crystal & case & method & remark & result \\
\hline
a-InGaZnO (In:Ga:Zn = 2:1:1) & O atom (bonded to 2 In, 1 Ga and 1 Zn at 1.93 to 2.16 Å) (the lower in coupling of 2 such), defect-free, melt-quenched sample 2 & LAK on r2SCAN geometries & such values missed their lab check; a learned potential made the glass & electric quadrupole coupling constant C_Q of the O-17 nucleus -2.22 MHz \\
amorphous indium-gallium oxide (1:1 In:Ga) & O atom (bonded to 3 In and 1 Ga; 3.48 Å from the defect) at interstitial H (charge -1; as a hydroxyl; nearest metals Ga at 2.6 Å, In at 2.6 Å, In at 2.6 Å, In at 2.7 Å and In at 3.2 Å) & LAK on r2SCAN geometries & such values missed their lab check; a learned potential made the glass; it may ionize in a larger cell; metals trap two of the electrons, and in HSE06 such forms are almost never as stable as charge +1 & electric quadrupole coupling constant C_Q of the O-17 nucleus 2.77 MHz \\
amorphous InGaZnO$_4$ quenched at 3 K/ps & O atom (bonded to 2 In and 1 Ga; 2.60 Å from the defect) at an O vacancy (charge +2; the missing O was bonded to 1 In and 2 Ga; nearest metals Ga at 2.2 Å, In at 2.5 Å, Ga at 2.7 Å, Ga at 3.2 Å and In at 3.7 Å) & HSE06 on r2SCAN geometries & such values missed their lab check; a learned potential made the glass; includes a lasting rearrangement of the glass & electric quadrupole coupling constant C_Q of the O-17 nucleus 4.48 MHz \\
amorphous In-Ga-Zn oxide (In:Ga:Zn = 1:3:2) & O atom (bonded to 2 Ga and 2 Zn; to 2 Ga and 1 Zn without the defect; 3.13 Å from the defect) at an O vacancy holding one H (charge -1; as H on metal; the missing O was bonded to 1 In, 1 Ga and 1 Zn; nearest metals Zn at 1.8 Å, In at 2.3 Å, Ga at 2.8 Å, Zn at 3.2 Å and Ga at 3.5 Å) & LAK on r2SCAN geometries & such values missed their lab check; a learned potential made the glass; metals trap two of the electrons, and in HSE06 such forms are almost never as stable as charge +1; includes a lasting rearrangement of the glass & electric quadrupole coupling constant C_Q of the O-17 nucleus 4.17 MHz \\
a-InGaZnO (In:Ga:Zn = 2:1:3) & O atom (bonded to 3 Zn; 3.28 Å from the defect) at an O vacancy holding two H (charge 0; as two H on metals; the missing O was bonded to 1 In, 1 Ga and 2 Zn; nearest metals Ga at 1.9 Å, Zn at 2.1 Å, Zn at 2.1 Å, In at 2.4 Å and Zn at 3.3 Å) & LAK on r2SCAN geometries & such values missed their lab check; a learned potential made the glass & electric quadrupole coupling constant C_Q of the O-17 nucleus -1.94 MHz \\
a-InGaZnO (In:Ga:Zn = 1:1:4) & O atom (bonded to 2 In and 2 Zn; 2.95 Å from the defect) at an O vacancy (charge +2; the missing O was bonded to 1 In and 3 Zn; nearest metals Zn at 2.0 Å, Zn at 2.3 Å, In at 2.4 Å, Zn at 2.6 Å and Zn at 3.3 Å) & DFT (r2SCAN) & such values missed their lab check; a learned potential made the glass; the sign means little, as η is near 1 & electric quadrupole coupling constant C_Q of the O-17 nucleus 3.71 MHz; electric field gradient asymmetry parameter 0.98 \\
a-InGaZnO (In:Ga:Zn = 10:1:1) & O atom (bonded to 3 In and 1 Ga; 3.48 Å from the defect) at an O vacancy (charge 0; the missing O was bonded to 3 In; nearest metals In at 1.9 Å, In at 2.0 Å, In at 2.3 Å, In at 3.5 Å and In at 3.8 Å) & LAK on r2SCAN geometries & such values missed their lab check; a learned potential made the glass; it may ionize in a larger cell; the sign means little, as η is near 1 & electric quadrupole coupling constant C_Q of the O-17 nucleus -1.71 MHz \\
amorphous indium-gallium oxide (2:1 In:Ga) & O atom (bonded to 1 In and 2 Ga at 1.83 to 2.17 Å), defect-free, melt-quenched sample 1 & DFT (r2SCAN) & such values missed their lab check; a learned potential made the glass & electric quadrupole coupling constant C_Q of the O-17 nucleus 5.87 MHz; electric field gradient asymmetry parameter 0.66 \\